WC gives LuSc2S4 [C2/m, monoclinic] a density of states within about 0.4 eV of the Fermi level of 0.313 states/eV per atom.
rMS-RPBEl predicts that ordered In0.5Al0.5S0.25Se0.75 [Cm, monoclinic] (remark: doubtful: it includes the strain energy of another functional's geometry) has an energy of formation of -0.62 eV/atom.
r2SCAN gives L10 PdCd a resistivity from phonons at 300 K (in the basal plane) of 4.322 μΩ cm, a resistivity from phonons at 300 K (along c) of 2.244 μΩ cm, an electron-phonon coupling constant λ of 0.140 and an electrons' mean free path at 300 K of 37.80 nm.
r2SCAN gives SrCa2LaNi [P4/mmm, tetragonal] an energy of formation of -0.07 eV/atom.
SevenNet-l3i5 (machine-learned potential) predicts that CaPbCdO2Br2 [Cm] has a shear modulus (Hill average) of 11.03 GPa, a Young's modulus (Hill average) of 29.13 GPa, a Poisson's ratio (Hill average) of 0.321, a longitudinal speed of sound in a polycrystal of 2.718 km/s, a transverse speed of sound in a polycrystal of 1.395 km/s and an elastic Debye temperature of 163.4 K.
r2SCAN gives ordered MgSi0.25Ge0.75N2 [P1, triclinic] a mean electronic relative permittivity of 4.488 and a long-wavelength refractive index (mean over directions) of 2.119.
r2SCAN+SOC predicts that W3Rh2Pt [P4/mmm, tetragonal] has a volume of 14.8 Å³/atom.
PBEsol predicts that Cs3RbCu2P2 [Pm] has a hole mass (harmonic mean over directions) of 0.942 m_e, a shear modulus (Hill average) of 7.14 GPa, a Young's modulus (Hill average) of 19.18 GPa, a Poisson's ratio (Hill average) of 0.343 and a longitudinal speed of sound in a polycrystal of 2.557 km/s.